DFT-HSE06 gives a vacant O site near the interface of the HfO₂/SiO₂ stack on the (110) face of Si (2.2 Å into the amorphous SiO2 from interface 2, the first interface of SiO2 with HfO2, at a site bonded to 1 Hf + 1 Si) (remark: one site in one model; one charge is only metastable; this method missed its lab check; includes rebonding) a vertical level above valence band of Si (charge +2 to +1) of 1.09 eV, a relaxation energy after the vertical transition (charge +2 to +1) of 2.05 eV and a mass-weighted displacement ΔQ between the charge states (+2/+1) of 6.3 amu^½ Å.
PBE0-D3(BJ)//ωB97X-D3(BJ) gives the gas-phase ion-pair formation e⁻ + HfF2Cl → HfFCl⁺ + F⁻ + e⁻ (remark: not checked against measurements) a thermochemical threshold energy at 0 K of 11.00 eV.
ωB97X-D3(BJ) predicts that the product complex of the vapor-phase ligand redistribution Al(CH₃)₂Cl + Zn(C₂H₅)₂ → Al(C₂H₅)(CH₃)₂ + Zn(C₂H₅)Cl (singlet) has a Zn-Cl distance (bond that the reaction forms) of 2.39 Å and a Zn-Cl Mayer bond order (bond that the reaction forms) of 0.49.
HSE06 ΔSCF on r2SCAN geometries predicts that a Sn dopant on a Ga site (Sn(Ga)) in InGaZnO₄ (space group P2/m) (Ga and Zn ordered in rows, charge +1, atom: O with 1 Ga at 1.92 Å, 2 Zn at 2.04 Å and 1 Sn at 2.12 Å, 2.1 Å from the defect) (remark: such values missed their lab check) has a core-level O 1s binding-energy shift (relative to the same site in the perfect crystal) of 0.97 eV and a core-level O 1s binding-energy shift (relative to the mean over O's sites in the perfect crystal) of 1.03 eV.
PBEsol (partly with r2SCAN force constants) + T-matrix and Boltzmann transport gives an As dopant on an In site (As(In)) in hexagonal InN (charge +2, no free-carrier scattering, 1e20 defects/cm³) (remark: the same calculation in r2SCAN missed its lab check on dopants that give free carriers; the defect's scattering is probably a little low; the host's gap nearly or wholly closes in this functional) a lattice thermal conductivity at 300 K (perpendicular to c) of 60.3 W/(m K) and a lattice thermal conductivity at 300 K (along c) of 62.9 W/(m K).
r2SCAN ΔSCF on r2SCAN+rVV10 geometries predicts that a Mo atom (in Cl3H3MoN2; bonded to N and 3 Cl, and to O of the surface) of the adsorbed product of the step O-MoCl4* + N2H4 → O-MoCl3(NHNH2)* + HCl (earlier: MoCl5 binds at O-H and loses Cl as HCl) on α-cristobalite SiO₂(101) surface with 4.9 single silanol groups per nm² (coverage 0.61 per nm²) (remark: not checked against measurements; the product may have lower forms; about the mean of a spin-split line; functionals disagree widely; less sure for a transition metal in a compound) has a core-level Mo 3d5/2 binding-energy shift (relative to Mo bonded to 6 C in gaseous hexacarbonylmolybdenum) of 2.18 eV, an initial-state part of the Mo 3d5/2 shift (relative to Mo bonded to 6 C in gaseous hexacarbonylmolybdenum) of 2.71 eV and a final-state (screening) part of the Mo 3d5/2 shift (relative to Mo bonded to 6 C in gaseous hexacarbonylmolybdenum) of -0.53 eV.
DFT-PBEsol gives the band of the C-C stretch of CH3 bonded to C (mixed with the rock of CH3 bonded to C; skeletal bend at S bonded to C and three Mo; one mode per cell) at the reacting site after the step EtSH → SEt* + H* (EtSH dissociates at a bond to H) on clean Mo(110) surface (1.1 nm² cell) (remark: not checked against measurements; the product may have lower forms) an infrared intensity (per cell, field normal to the surface) of 0.4 km/mol.
HSE06 (relaxed in HSE06) predicts that substitutional F on the O site in amorphous Ga-Zn-O (Ga:Zn = 1:5) (at an O site originally bonded to Ga at 1.84 Å, Zn at 1.96 Å, Zn at 2.06 Å, Zn at 2.15 Å, Fermi level at the conduction band minimum, against ½F2 and ½O2) (remark: a learned potential made the glass; not checked against measurements; one site in one model) has a formation energy (charge +1) of -0.24 eV.
r2SCAN ΔSCF predicts that a C dopant on an O site paired with a C dopant on an Al site (C(O)–C(Al)) in alpha-Al₂O₃ (space group R-3c) (charge -1, atom: O with 1 C at 1.46 Å and 3 Al at 1.98 to 2.09 Å, 1.5 Å from the defect) (remark: such values missed their lab check) has a core-level O 1s binding-energy shift (relative to the perfect crystal) of 0.77 eV, an initial-state part of the O 1s shift (relative to the perfect crystal) of 1.22 eV and a final-state (screening) part of the O 1s shift (relative to the perfect crystal) of -0.45 eV.
RPBE on r2SCAN+rVV10 geometries gives single Cd atom on freestanding pristine monolayer 1T-PtSe₂ (remark: the same calculation in r2SCAN+rVV10 missed its lab check; may not be converged) a binding energy (at its deepest site, against the free atom, positive if bound) of -0.40 eV and an energy relative to the free atom (at the transition state for passing through) of 2.31 eV.
LAK ΔSCF on r2SCAN geometries gives an In atom (with a share of the trapped electrons; neighbours O at 2.11, 2.14, 2.24, 2.29 and 2.31 Å; nearest metal In at 2.88 Å; 1.91 Å from the defect) at an O vacancy (charge 0; the missing O was bonded to 3 In; nearest metals In at 1.3 Å, In at 1.9 Å, In at 2.5 Å, In at 3.6 Å and In at 3.6 Å) in amorphous In-Ga-Zn oxide (In:Ga:Zn = 10:1:1) (remark: not checked against measurements; a learned potential made the glass; includes a lasting rearrangement of the glass) a core-level In 3d binding-energy shift (relative to its element's mean in the defect-free film) of -0.42 eV.
r2SCAN+rVV10 gives polar o-Hf₀.₅Zr₀.₅O₂ co-doped on the cation sublattice with Al (6.25%) and Ta (6.25%) (stress-free, one quasi-random Hf14Zr14Al2Ta2O64 cell) (remark: not checked against measurements) a mean optical permittivity of 4.86.